DFT results

r²SCAN+rVV10 run on clean 2×1-reconstructed Si(001) surface, band of the symmetric Ge-H stretch of GeH2 bonded to two Ge (one mode per cell) at the reacting site after the step Ge2H6(g) → Ge2H5* + H* (at the two atoms of one dimer (bare Si and bare Ge)), simulation cell of 2.4 nm² (remark: the product may have lower forms) finished: harmonic frequency = 2106 1/cm, band position with Morse anharmonic correction = 2027 1/cm, ω_harm (D in place of H) = 1497 1/cm
transition-state theory on HSE06-D3(BJ)//r²SCAN+rVV10 with a ωB97M-V cluster correction run on Ge(111), with one H on each top Ge atom, etch step (*Ge)GeF3 + HF(g) + H2O(g) → *GeH + GeF4(g) + H2O(g) (HF breaking the last Ge-Ge back bond, with H2O as the proton's relay; once the site has reacted with 2 HF), 1.25 nm² cell (remark: r2SCAN+rVV10 missed its lab check on barriers; a barrierless path may exist; a lower path may exist; other bonds change too) finished: log10 of the rate constant in s⁻¹ for reaction from the adsorbed state at 25 °C = -25.3, log10 of the rate constant in s⁻¹ for reaction from the adsorbed state at 250 °C = -9.5, log10 of the rate constant in s⁻¹ for reaction from the adsorbed state at 600 °C = -1.0
GGA-PBEsol run on hydroxylated (-111) surface of monoclinic HfO₂ with 2.3 terminal OH/nm² and 2.3 bridging OH/nm², band of the bend of OH bonded to two Hf (the 4th highest in wavenumber of 4 such; one mode per cell) at the reacting site after the step O-H* + SiCl4 → O-SiCl3* + HCl, simulation cell of 1.3 nm² (remark: not checked against measurements; the product may have lower forms) finished: infrared intensity I⊥ (per cell, field perpendicular to the surface plane) = 1.1 km/mol
RPBE ΔSCF on r²SCAN+rVV10 geometries run on bare Co(0001), surface Co atom (bonded to 9 Co, and to O and C of the adsorbate; level with the adsorbate-free surface's top heavy atom; one of 2 alike) beside the adsorbed product of the step Mo(CO)6 → Mo(CO)5* + CO*, coverage 1.19 per nm² (remark: its lab check passed, but had no case like this; its calibration, in a metal, may not carry over; the product may have lower forms; about the mean of a spin-split line) finished: Co 2p3/2 binding energy (referenced to the Fermi level, calibrated to one measured line) = 778.21 eV
r²SCAN+rVV10 run on short-circuited ZrN(111)/Al₀.₇₅Y₀.₂₅N(0001)/ZrN(111) capacitor with a wurtzite film and Zr-terminated electrodes, 8 cation layers thick, ordered alloy with zigzag minority-cation chains, rock-salt ZrN strained to match the film, abrupt single-domain model, interface with the polarization pointing toward it (remark: not checked against measurements) finished: height of the first electrode layer above the film's outermost cations = 2.53 Å, buckling of the first electrode layer = 0.22 Å, Q_Bader/A of the electrode's nearer half = 2.37 e/nm², mean QTAIM charge of the outermost N atoms in the film = -2.29 e, maximum N–cation rumpling at the film's termination (positive for N outward) = -0.08 Å
HISS run on substitutional carbon (C_O) with additional hydrogen near the a-HfO₂/a-InGa₃Zn₂O₈ heterointerface, distance from interface 2 into the amorphous InGa₃Zn₂O₈: 6.8 Å (remark: one site in one model; the defect moves or rebonds away from this site; an unsure charge correction; the passivant doesn't stay bonded at the defect; includes a wider rearrangement of the stack; not checked against measurements) finished: Eb(H) at EF = EV of a-InGa₃Zn₂O₈ (vs. free H atom, Eb > 0 means bound) = 5.70 eV, Eb(H) at EF = midgap of a-InGa₃Zn₂O₈ (vs. free H atom, Eb > 0 means bound) = 3.79 eV
ωB97M-V/SMD//B3LYP-D4 run on fourth intermediate in the aqueous cleavage of the Si-N bond of Si(NHSiH3)2F-NHSiH3 (a cluster model of silicon nitride) by acid hydrolysis with H3O⁺, 3 further explicit waters, etchant at 1 mol/L, associative path; at this point: adduct finished: Wiberg bond index of the Si–N bond to the leaving group = 0.44, IAO-derived charge of the silicon center = 1.81 e, intrinsic atomic orbital (IAO) charge of the departing nitrogen = -0.94 e, Wiberg bond order (WBO) of the new silicon–oxygen bond = 0.74
r²SCAN run on amorphous In-Ga oxide (In:Ga = 1:2), In atom (bonded to 6 O; to 5 O without the defect; 3.48 Å from the defect) at an O vacancy (charge +2; the missing O was bonded to 2 In and 2 Ga; nearest metals In at 2.0 Å, Ga at 2.3 Å, Ga at 2.4 Å, In at 2.5 Å and In at 3.5 Å) (remark: not checked against measurements; a learned potential made the glass; without the cell's charged background, about 0.2 eV higher per unit of positive charge; with the core hole its sign may differ) finished: ΔEB(In 1s, initial state) with respect to the pristine-film In average = 0.24 eV, defect-induced initial-state shift in the In 1s binding energy of the same atom = -0.04 eV
LAK on r²SCAN geometries run on amorphous mixed oxide of indium, gallium and zinc in the atomic proportions 3:2:1, O atom (bonded to 1 In and 2 Ga; to 2 In and 2 Ga without the defect; 3.22 Å from the defect) at interstitial H (charge -1; as a hydroxyl; nearest metals Ga at 2.4 Å, In at 2.8 Å, In at 3.0 Å, In at 3.2 Å and Ga at 3.2 Å) (remark: such values missed their lab check; a learned potential made the glass; it may ionize in a larger cell; metals trap two of the electrons, and in HSE06 such forms are almost never as stable as charge +1; includes a lasting rearrangement of the glass) finished: NQCC C_Q for ¹⁷O = 4.50 MHz
ωB97M-V//ωB97X-D3(BJ) run on gas-phase BHBr₂···AlH₃ adduct formed prior to ligand exchange to BH₂Br and AlH₂Br, singlet state (remark: not checked against measurements) finished: relative enthalpy at 298 K (vs. separated reactants) = -93.2 kJ/mol
r²SCAN+rVV10 run on clean Si₀.₅Ge₀.₅(100)-p(2×2) with buckled dimers, surface Ge atom (bonded to 2 Ge and Si, and to W of the adsorbate; 0.5 Å below the adsorbate-free surface's top heavy atom) beside reacted WF6 (split into F5W (on Ge and Si) and F (on Si)), θ = 0.82 nm⁻² (remark: one random arrangement of the alloy; other products may be lower) finished: shortest Ge-Ge bond distance = 2.43 Å, maximum bond distance r_max(Ge–Ge) = 2.51 Å, Ge-Si bond distance = 2.46 Å, Ge–W(ads) bond length = 2.59 Å
r²SCAN run on amorphous ternary oxide containing indium and zinc in a mole ratio of 2 to 1, Zn atom (bonded to 4 O; to 5 O without the defect; 2.84 Å from the defect) at interstitial H (charge -1; as H on metal; nearest metals Zn at 1.7 Å, In at 1.9 Å, Zn at 2.8 Å, Zn at 3.0 Å and Zn at 3.4 Å) (remark: not checked against measurements; a learned potential made the glass; usually not the lowest form at this charge; includes a lasting rearrangement of the glass; without the cell's charged background, about 0.2 eV higher per unit of positive charge; with the core hole its sign may differ) finished: ΔEB(Zn 1s, initial state) with respect to the pristine-film Zn average = -0.06 eV, defect-induced initial-state shift in the Zn 1s binding energy of the same atom = 0.43 eV